Simulation summary

NbZnGa2 (space group I-4m2) by r²SCAN => average interband ε₂ between 800 and 2500 nm 17
Ba6P3ICl2 (space group C2/m) by r2SCAN+rVV10 => EFG tensor eigenvalue V_zz for I -4.28 ×10²¹ V/m², electric field gradient asymmetry η at the iodine nucleus 0.44, magnitude of e²qQ/h at the I site 71.3 MHz, position of the highest-frequency peak in the iodine NQR spectrum 20.7 MHz, EFG tensor eigenvalue V_zz for Cl -0.58 ×10²¹ V/m², electric field gradient asymmetry η at the chlorine nucleus 0.45